r2SCAN predicts that CdZnSeS (space group P222) has an electron effective mass in the lightest direction of 0.14 m₀, an effective electron mass mn* in the direction of largest mass of 0.15 m₀, an energy separation to the next conduction band at the CBM of 1.93 eV, a minimum energy separation to the next conduction band for states near the CBM of 1.80 eV, an energy separation between the CBM and the opposite-spin conduction band edge of 0.00 eV and a minimum eigenvalue of the hole effective-mass tensor of 0.61 m₀.
r2SCAN predicts that Al2Se3 (space group Cc) has an electron effective mass in the lightest direction of 0.21 m₀, an effective electron mass mn* in the direction of largest mass of 0.29 m₀, an energy separation to the next conduction band at the CBM of 0.53 eV, a minimum energy separation to the next conduction band for states near the CBM of 0.43 eV, an energy separation between the CBM and the opposite-spin conduction band edge of 0.00 eV and a minimum eigenvalue of the hole effective-mass tensor of 0.60 m₀.
r2SCAN gives Rb2K2Bi2Si2O7(CO3)2 (space group C2) an electron effective mass in the lightest direction of 0.79 m₀, an effective electron mass mn* in the direction of largest mass of 1.33 m₀, an energy separation to the next conduction band at the CBM of 0.35 eV, a minimum energy separation to the next conduction band for states near the CBM of 0.16 eV, an energy separation between the CBM and the opposite-spin conduction band edge of 0.00 eV and a minimum eigenvalue of the hole effective-mass tensor of 2.12 m₀.
a calculation of effective masses (r2SCAN on HSE06's structure, without spin-orbit coupling) gives triclinic Pb15Zr16O48Te (space group P1) an electron effective mass in the lightest direction of 0.40 m₀, an effective electron mass mn* in the direction of largest mass of 0.56 m₀, a conduction-band density of states effective mass of 0.45 m₀, an energy separation to the next conduction band at the CBM of 0.11 eV, a minimum energy separation to the next conduction band for states near the CBM of 0.10 eV and an energy separation between the CBM and the opposite-spin conduction band edge of 0.00 eV.